Calculated properties

In the lab, BaTiO3 (P4mm) shows a band gap of 3.22 eV (perovskite).
Q: What does hybrid DFT (HSE06) give for tetragonal barium titanate?
A: The calculated band gap is 3.27 eV.

In experiments on unstrained PtSn (B8_1, P63/mmc), the band gap is 0 eV (a metal, no gap).
Task: estimate the DFT (PBEsol) result for NiAs-type PtSn (P63/mmc) (-1.5% uniaxial strain along [0001], other dimensions held).
Answer: calculated band gap 0.00 eV